At the r2SCAN+rVV10 level, the reaction AsH2* + H* → AsH* + H2(g) (elimination from an adsorbed fragment; the group's H leaves with the other site's H, and its As atom bonds to that site) at the two atoms of one dimer (Si-AsH2 and Si-H) on hydrogen-passivated (2×1) reconstruction of the silicon (001) surface, outside the reaction site (2.36 nm² cell) shows a length of the newly formed As-Si bond in the product of 2.41 Å.
At the r2SCAN+rVV10 level, the reaction AsH3(g) → AsH2* + H* (dissociative adsorption) at the two atoms of one dimer (bare Si and bare Si) on clean Si0.75Ge0.25(001)-(2×1) at the in-plane lattice constant of Si (−1.0% strain) (2.36 nm² cell) (remark: one random arrangement of the alloy) shows a length of the newly formed As-Si bond in the product of 2.38 Å and a length of the newly formed H-Si bond in the product of 1.49 Å.